Calculated properties

The reaction O-[C4H12NSi]* + MoO2Br2 → O-MoOBr2(O[C4H12NSi])* at a full inhibitor layer of bis(dimethylamino)dimethylsilane (bound by SiMe2(NMe2)2 + H* → SiC4H12N* + C2H7N; 1.8 per nm²) on non-crystalline Al2O3 with 7.2 surface OH groups per square nanometer (supercell area 1.11 nm², p_gas = 10 Pa) was studied in transition-state theory on r2SCAN+rVV10 (remark: not checked against measurements; from a constrained structure, not a true saddle; one patch of a glass that a learned potential made; the product can fall back, so it assumes a further step that takes 1 s; the slab has a lower form; with estimated vibrations), where its log10 of the net turnover frequency in s⁻¹ at 250 °C, neglecting competing reactions equals -11.9, its log10 of the net turnover frequency in s⁻¹ at 400 °C, neglecting competing reactions equals -9.4 and its log10 of the net turnover frequency in s⁻¹ at 550 °C, neglecting competing reactions equals -8.8.
The reaction [C5H7O2]* + Hf(NMe2)4 → NMe2* + [C5H7O2]Hf(NMe2)3* (Hf(NMe2)4 = tetrakis(dimethylamido)hafnium) at a full inhibitor layer of acetylacetone (enol) (bound by Hacac → C5H7O2* + ½ H2; 2.7 per nm²), less one molecule per cell, on clean copper (111) surface (supercell area 1.48 nm², p_gas = 10 Pa) was studied in transition-state theory on r2SCAN+rVV10 (remark: not checked against measurements; a product has no bond to the surface, and might desorb; from a constrained structure, not a true saddle; the product can fall back, so it assumes a further step that takes 1 s; with estimated vibrations), where its log10 of the net turnover frequency in s⁻¹ at 150 °C, neglecting competing reactions equals 2.3, its log10 of the net turnover frequency in s⁻¹ at 250 °C, neglecting competing reactions equals -1.6 and its log10 of the net turnover frequency in s⁻¹ at 350 °C, neglecting competing reactions equals -4.3.
The reaction C-H* + RuO4 → C-(RuO4·H)* at a full inhibitor layer of butyl(dimethylamino)dimethylsilane (bound by SiMe2(nBu)(NMe2) + H* → SiC6H15* + C2H7N; 0.7 per nm²) on methylated a-SiO2 (SiOCH model) with 2.8 Si-CH3 and 1.4 OH per nm² (supercell area 1.45 nm², p_gas = 10 Pa) was studied in transition-state theory on rev-vdW-DF2//r2SCAN+rVV10 (remark: not checked against measurements; one patch of a glass that a learned potential made; the product can fall back, so it assumes a further step that takes 1 s; the slab may have a lower form; with estimated vibrations), where its log10 of the net turnover frequency in s⁻¹ at 150 °C, neglecting competing reactions equals -10.0, its log10 of the net turnover frequency in s⁻¹ at 250 °C, neglecting competing reactions equals -9.1 and its log10 of the net turnover frequency in s⁻¹ at 350 °C, neglecting competing reactions equals -9.6.
Within transition-state theory on ωB97M-V//r2SCAN+rVV10, the reaction O-H* + Hf(NMe2)4 → O-Hf(NMe2)3* + HNMe2 (Hf(NMe2)4 = tetrakis(dimethylamido)hafnium) at a full inhibitor layer of hexamethyldisilazane (bound by SiMe3(NHSiMe3) + H* → SiC3H9* + SiC3H11N; 2.5 per nm²) on non-crystalline HfO2 with 6.7 surface OH groups per square nanometer (supercell area 1.19 nm², p_gas = 10 Pa) (remark: not checked against measurements; a surface atom is drawn up, over an unknown barrier; one patch of a glass that a learned potential made; the top may be a constrained point on the way into the layer; with estimated vibrations) is found to have a log10 of the net turnover frequency in s⁻¹ at 150 °C, neglecting competing reactions of -13.3, a log10 of the net turnover frequency in s⁻¹ at 250 °C, neglecting competing reactions of -11.8 and a log10 of the net turnover frequency in s⁻¹ at 350 °C, neglecting competing reactions of -10.8.
Within transition-state theory on rev-vdW-DF2//r2SCAN+rVV10, the reaction HfCp(NMe2)3 → C11H22HfN3* + H* (by C-H scission; HfCp(NMe2)3 = (cyclopentadienyl)tris(dimethylamido)hafnium) at a full inhibitor layer of trichloro(propyl)silane (bound by Si(nPr)Cl3 → SiC3H7* + 3 Cl*; 1.3 per nm²) on clean tungsten (110) surface (supercell area 1.48 nm², p_gas = 10 Pa) (remark: not checked against measurements; assumes that the H is carried off; the inhibitors move aside, over an unknown barrier; with estimated vibrations) is found to have a log10 of the net turnover frequency in s⁻¹ at 150 °C, neglecting competing reactions of -2.9, a log10 of the net turnover frequency in s⁻¹ at 250 °C, neglecting competing reactions of -3.7 and a log10 of the net turnover frequency in s⁻¹ at 350 °C, neglecting competing reactions of -4.2.
Within transition-state theory on rev-vdW-DF2//r2SCAN+rVV10, the reaction N-H* + Si3H8 → N-SiH2(SiH3)* + SiH4 on a-Si3N4 with 4.3 NH2/nm² and 4.3 NH/nm² (supercell area 1.16 nm², p_gas = 10 Pa) (remark: this method missed its lab check on sticking probabilities; its edge-sharing tetrahedra may be unusually reactive; one patch of a glass that a learned potential made; other bonds change too; the saddle may be that of another motion; the slab has a lower form) is found to have a log10 of the net turnover frequency in s⁻¹ at 150 °C, neglecting competing reactions of -8.1, a log10 of the net turnover frequency in s⁻¹ at 250 °C, neglecting competing reactions of -6.6, a log10 of the net turnover frequency in s⁻¹ at 350 °C, neglecting competing reactions of -5.6 and a log10 of the net turnover frequency in s⁻¹ at 450 °C, neglecting competing reactions of -4.8.
The reaction [C4H9S]* + MoCl5 → Cl* + [C4H9S]MoCl4 at a full inhibitor layer of butanethiol (bound by BuSH → C4H9S* + ½ H2; 5.7 per nm²) on bare Ru(0001) (1.57 nm² cell, gas at 10 Pa) was studied in transition-state theory on optB88-vdW//r2SCAN+rVV10 (remark: not checked against measurements; each molecule is taken to wait as the bound ion; from a constrained structure, not a true saddle; the adsorbed precursor is ionized, so this holds only at about one per cell; the separated products may be too high; the top may be a constrained point on the way into the layer; with estimated vibrations), where its log10 of the net turnover frequency in s⁻¹ at 250 °C, neglecting competing reactions equals -11.9, its log10 of the net turnover frequency in s⁻¹ at 400 °C, neglecting competing reactions equals -8.8 and its log10 of the net turnover frequency in s⁻¹ at 550 °C, neglecting competing reactions equals -7.3.
Within transition-state theory on rev-vdW-DF2//r2SCAN+rVV10, the reaction O-H* + Ru(EtCp)2 → O-Ru(EtCp)* + EtCpH (Ru(EtCp)2 = bis(ethylcyclopentadienyl)ruthenium) at a full inhibitor layer of aniline (bound by aniline + OH* → C6H6N* + H2O; 3.9 per nm²), less one molecule per cell, on non-crystalline Ta2O5 with 4.7 surface OH groups per square nanometer (supercell area 1.27 nm², p_gas = 10 Pa) (remark: not checked against measurements; crowded by its periodic images; from a constrained structure, not a true saddle; one patch of a glass that a learned potential made; the product can fall back, so it assumes a further step that takes 1 s; the slab has a lower form; with estimated vibrations) is found to have a log10 of the net turnover frequency in s⁻¹ at 150 °C, neglecting competing reactions of -20.3, a log10 of the net turnover frequency in s⁻¹ at 250 °C, neglecting competing reactions of -15.7 and a log10 of the net turnover frequency in s⁻¹ at 350 °C, neglecting competing reactions of -12.5.
Within transition-state theory on r2SCAN+rVV10, the reaction MoCp2H2 → MoH(C5H5)2* + H* (MoCp2H2 = bis(cyclopentadienyl)dihydridomolybdenum) at a full inhibitor layer of (dimethylamino)trimethylsilane (bound by SiMe3(NMe2) → SiC5H14N* + ½ H2; 2.0 per nm²) on clean molybdenum (110) surface (supercell area 1.54 nm², p_gas = 10 Pa) (remark: not checked against measurements; from a constrained structure, not a true saddle; the inhibitors move aside, over an unknown barrier; the top may be a constrained point on the way into the layer; with estimated vibrations) is found to have a log10 of the net turnover frequency in s⁻¹ at 150 °C, neglecting competing reactions of -4.8, a log10 of the net turnover frequency in s⁻¹ at 250 °C, neglecting competing reactions of -4.1 and a log10 of the net turnover frequency in s⁻¹ at 350 °C, neglecting competing reactions of -3.6.
Within transition-state theory on HSE06-D3(BJ)//r2SCAN+rVV10, the reaction Mo(CO)5* + H2 → Mo(CO)5(H2) (which leaves the surface) on amorphous MoO3 with 4.1 OH per nm² (a model of molybdenum's native oxide), carrying the product of Mo(CO)6 → Mo(CO)5* + CO (supercell area 1.46 nm², p_gas = 10 Pa) (remark: not checked against measurements; from a constrained structure, not a true saddle; one patch of a glass that a learned potential made; the precursor's own reaction is doubtful; with estimated vibrations) is found to have a log10 of the net turnover frequency in s⁻¹ at 150 °C, neglecting competing reactions of -0.8, a log10 of the net turnover frequency in s⁻¹ at 250 °C, neglecting competing reactions of 0.1, a log10 of the net turnover frequency in s⁻¹ at 350 °C, neglecting competing reactions of 0.7 and a log10 of the net turnover frequency in s⁻¹ at 450 °C, neglecting competing reactions of 1.2.
Within transition-state theory on HSE06-D3(BJ)//r2SCAN+rVV10, the reaction O-[C3H9Si]* + Hf(NMe2)4 → O-Hf(NMe2)3* + [C3H9Si]NMe2 (Hf(NMe2)4 = tetrakis(dimethylamido)hafnium) at a full inhibitor layer of (dimethylamino)trimethylsilane (bound by SiMe3(NMe2) + H* → SiC3H9* + C2H7N; 3.4 per nm²), less one molecule per cell, on amorphous InGaZnO4 with 6.9 OH per nm² (1.16 nm² cell, gas at 10 Pa) (remark: not checked against measurements; one patch of a glass that a learned potential made; the slab has a lower form; with estimated vibrations) is found to have a log10 of the net turnover frequency in s⁻¹ at 150 °C, neglecting competing reactions of -30.4, a log10 of the net turnover frequency in s⁻¹ at 250 °C, neglecting competing reactions of -25.8 and a log10 of the net turnover frequency in s⁻¹ at 350 °C, neglecting competing reactions of -22.7.
The reaction Hf(NMe2)4 → Hf(NMe2)3* + NMe2* (Hf(NMe2)4 = tetrakis(dimethylamido)hafnium) at a full inhibitor layer of aniline (bound by aniline → C6H6N* + H*; 4.5 per nm²) on bare C54-phase TiSi2(001) (supercell area 1.57 nm², p_gas = 10 Pa) was studied in transition-state theory on optB88-vdW//r2SCAN+rVV10 (remark: not checked against measurements; from a constrained structure, not a true saddle; other bonds change too; the final products' energy is unknown; the slab has a lower form; with estimated vibrations), where its log10 of the net turnover frequency in s⁻¹ at 150 °C, neglecting competing reactions equals -54.9, its log10 of the net turnover frequency in s⁻¹ at 250 °C, neglecting competing reactions equals -45.8 and its log10 of the net turnover frequency in s⁻¹ at 350 °C, neglecting competing reactions equals -39.5.
Within transition-state theory on optB88-vdW//r2SCAN+rVV10, the reaction MoCl5 → MoCl4* + Cl* at a full inhibitor layer of 3-hexyne (bound by hexyne + H* → C6H11*; 2.7 per nm²), less one molecule per cell, on non-crystalline TiO2 with 4.1 surface OH groups per square nanometer (supercell area 1.46 nm², p_gas = 10 Pa) (remark: not checked against measurements; an unconfirmed saddle; one patch of a glass that a learned potential made; the product can fall back, so it assumes a further step that takes 1 s; with estimated vibrations) is found to have a log10 of the net turnover frequency in s⁻¹ at 250 °C, neglecting competing reactions of -1.2, a log10 of the net turnover frequency in s⁻¹ at 400 °C, neglecting competing reactions of -3.8 and a log10 of the net turnover frequency in s⁻¹ at 550 °C, neglecting competing reactions of -5.6.
Within transition-state theory on optB88-vdW//r2SCAN+rVV10, the reaction O-H* + Ru(EtCp)2 → O-Ru(EtCp)* + EtCpH (Ru(EtCp)2 = bis(ethylcyclopentadienyl)ruthenium) at a full inhibitor layer of (dimethylamino)trimethylsilane (bound by SiMe3(NMe2) + H* → SiC3H9* + C2H7N; 2.7 per nm²) on OH-terminated a-WO3 (4.1 OH/nm²) as a model for tungsten native oxide (supercell area 1.46 nm², p_gas = 10 Pa) (remark: not checked against measurements; a higher saddle may lie on the way; an unconfirmed saddle; one patch of a glass that a learned potential made; with estimated vibrations) is found to have a log10 of the net turnover frequency in s⁻¹ at 150 °C, neglecting competing reactions of -31.5, a log10 of the net turnover frequency in s⁻¹ at 250 °C, neglecting competing reactions of -25.6 and a log10 of the net turnover frequency in s⁻¹ at 350 °C, neglecting competing reactions of -21.7.
The reaction O-H* + Ru(EtCp)2 → O-Ru(EtCp)* + EtCpH (Ru(EtCp)2 = bis(ethylcyclopentadienyl)ruthenium) at a full inhibitor layer of trimethoxy(propyl)silane (bound by Si(nPr)(OMe)3 + H* → SiC5H13O2* + CH4O; 2.3 per nm²), less one molecule per cell, on hydroxylated monoclinic ZrO2(-111) with 4.5 bridging OH nm⁻² (supercell area 1.33 nm², p_gas = 10 Pa) was studied in transition-state theory on rev-vdW-DF2//r2SCAN+rVV10 (remark: not checked against measurements; with estimated vibrations), where its log10 of the net turnover frequency in s⁻¹ at 150 °C, neglecting competing reactions equals -26.2, its log10 of the net turnover frequency in s⁻¹ at 250 °C, neglecting competing reactions equals -21.5 and its log10 of the net turnover frequency in s⁻¹ at 350 °C, neglecting competing reactions equals -18.4.
Within transition-state theory on rev-vdW-DF2//r2SCAN+rVV10, the reaction O-H* + HfCl4 → O-HfCl3* + HCl at a full inhibitor layer of aniline (bound by aniline + OH* → C6H6N* + H2O; 4.2 per nm²), less one molecule per cell, on Cu2O(100) with a bridging OH density of 5.6 nm⁻², as a model of the native oxide on Cu (supercell area 1.43 nm², p_gas = 10 Pa) (remark: not checked against measurements; with estimated vibrations) is found to have a log10 of the net turnover frequency in s⁻¹ at 150 °C, neglecting competing reactions of 3.0, a log10 of the net turnover frequency in s⁻¹ at 250 °C, neglecting competing reactions of 2.4 and a log10 of the net turnover frequency in s⁻¹ at 350 °C, neglecting competing reactions of 2.0.
The reaction WCl5 → WCl4* + Cl* at a full inhibitor layer of acetic acid (bound by AcOH → C2H3O2* + ½ H2; 5.6 per nm²) on clean TiN(100) (supercell area 1.78 nm², p_gas = 10 Pa) was studied in transition-state theory on r2SCAN+rVV10 (remark: not checked against measurements; a higher saddle may lie on the way; a product has no bond to the surface, and might desorb; each molecule is taken to wait as the bound ion; the adsorbed precursor is ionized, so this holds only at about one per cell; the product can fall back, so it assumes a further step that takes 1 s; with estimated vibrations), where its log10 of the net turnover frequency in s⁻¹ at 250 °C, neglecting competing reactions equals -26.7, its log10 of the net turnover frequency in s⁻¹ at 400 °C, neglecting competing reactions equals -24.0 and its log10 of the net turnover frequency in s⁻¹ at 550 °C, neglecting competing reactions equals -22.3.